Computed values

Formula & Symmetry & Method & Remark & Energy relative to the P3121 phase [meV/atom] \\
\hline
hexagonal titanium(IV) oxide & P6$_2$22 & DFT (PBEsol) & doubtful: it includes the strain energy of another functional's geometry & -0.06 \\
β-quartz silicon(IV) oxide & - & DFT (PBE) & - & 2.22 \\
cinnabar mercury(II) telluride & - & r²SCAN+D4 & doubtful: it includes the strain energy of another functional's geometry & -0.13 \\
cubic elemental selenium & Pm$\bar{3}$m & MACE-MPA-0 (machine-learned potential) & doubtful: it includes the strain energy of another functional's geometry & 92.61 \\